Simulation summary

When PdPtSbSn [P3m1] is calculated with PET-OMAD-S (machine-learned potential), the volume per atom is 20.1 Å³ per atom.